Simulation summary

| Crystal | Symmetry | System | Functional | Remark | Result |
|---|---|---|---|---|---|
| CuZnRh₃Lu₃Mg | No. 6 | - | PET-OMAD-S (machine-learned potential) | - | cell volume per atom 18 Å³/atom |
| CoSrO₆At | No. 149 | point defect Hᵢ⁰, 27-atom cell | PBEsol | - | net μ_spin per cell 1 μB; maximum local spin moment 0.582 μB |
| Cd7Se5Te2 | R3m | In substituting for Cd (site 7 of 7), 1 in 21 | MACE-MPA-0 (machine-learned potential) | - | energy of substitution 0.6 eV |
| BiAgSr (110) surface | No. 216 | 10.0 Å film | HISS+SOC | - | calculated E_g^dir 0.618 eV |
| TiNbCo4 | C2/m | neutral N interstitial, 36-atom cell | r²SCAN | - | mean density of states in a window of roughly ±0.4 eV centred on E_F 1.141 states/eV per atom |
| SnZnYb | - | film, in (112̄0) orientation,, about 9 Å thick, with Si for the outermost Sn | HSE06 | - | work function φ 3.2 eV |
| CrV (111) surface | No. 227 | 6.6 Å film | LDA | - | work function φ 4.3 eV |
| Zn₂SbNi₃O₈ | No. 166 | - | PBEsol | not the ground state | mean density of states in a window of roughly ±0.4 eV centred on E_F 0.237 states/eV per atom; spin polarization near E_F 80.59 %; maximum local spin moment 1.288 μB |
| ordered Cu₂Si₀.₅Ge₀.₅Se₃ | No. 8 | - | AK13 | doubtful | hole effective mass m_h* harmonically averaged over directions 0.927 m_e |
| PtMnBaO₆ (112̄0) surface | No. 149 | 5.1 Å film | r²SCAN+rVV10 | - | surface energy σ 1.0 J m⁻² |
| ZnPdIrCa₂ (100) surface | No. 44 | 4.2 Å film | HSE06 | doubtful: it includes the strain energy of another functional's geometry | surface energy σ 1.0 J m⁻² |
| Y2FeCo3 | P63/mmc | (10-10) surface, 8.8 Å film | optPBE-vdW | - | magnetic moment 0.8 μB/atom |
| Ga₅InMg₆ | No. 12 | - | HSE06 | - | mean density of states in a window of roughly ±0.4 eV centred on E_F 0.295 states/eV per atom |
| LaFBrI | No. 160 | point defect Cl_I, 1 in 7 | rVV10 | - | energy of substitution -0.8 eV |
| ordered Mg₀.₂₅Cd₀.₅Hg₀.₂₅S | No. 6 | point defect Hgᵢ⁰, 32-atom cell | HSE06 | - | calculated largest gap near E_F 1.715 eV; calculated E_LUMO − E_HOMO 1.715 eV |
| PbTiO3 | C2/m | (010) surface, 3.8 Å film | r²SCAN+rVV10 | - | conduction band minimum below the vacuum level 2.5 eV |